{"formula": "Cu₄P", "sg": "I4/m", "case": "at the lattice parameters of Cu₄As", "xc": "SOGGA", "N(E) within ~0.2 eV of E_F [states/eV per atom]": 0.316}
{"formula": "CsCl-type RhMn", "case": "+0.8% isotropic strain within the (110) plane", "xc": "HSEsol", "N(E) within ~0.2 eV of E_F [states/eV per atom]": 0.685, "spin polarisation near the Fermi level [%]": 42.28, "maximum local spin moment [μ_B]": 4.180, "strain energy E_s [meV/atom]": 1.100, "⟨σ_∥⟩ (tension positive) [GPa]": 1.731, "experiment": "unstrained RhMn (tetragonal CuAu (L1_0) type, P4/mmm): ordered moment 2.3 μB (for Mn, 77 K, neutron diffraction)"}
{"formula": "hcp aluminum", "sg": "P6₃/mmc", "case": "shear strain of +3.6% between the [11̄00] and [0001] directions", "xc": "r2SCAN", "N(E) within ~0.2 eV of E_F [states/eV per atom]": 0.389, "average v_F [10⁵ m/s]": 14.87, "stress in shear [GPa]": 0.986}
{"formula": "TiCu2Ge", "sg": "P4/mmm", "xc": "HSEsol", "N(E) within ~0.2 eV of E_F [states/eV per atom]": 0.315, "average v_F [10⁵ m/s]": 5.310}
{"formula": "Si₃Ge₂Sn", "sg": "P3m1", "case": "-2.4% [0001] uniaxial strain, lateral dimensions fixed", "xc": "PBEsol", "N(E) within ~0.2 eV of E_F [states/eV per atom]": 0.103, "strain energy E_s [meV/atom]": 6.852, "uniaxial stress (tension positive) [GPa]": -3.919}
{"formula": "MoZrP", "sg": "P6̄2m", "xc": "rMS-RPBEl", "N(E) within ~0.2 eV of E_F [states/eV per atom]": 0.412}
{"formula": "TiNbIn", "sg": "I4mm", "xc": "mBEEF", "N(E) within ~0.2 eV of E_F [states/eV per atom]": 1.099, "average v_F [10⁵ m/s]": 2.519}
{"formula": "Mg₄BaGeSi₂", "sg": "P4/mmm", "xc": "HSE06", "N(E) within ~0.2 eV of E_F [states/eV per atom]": 0.088}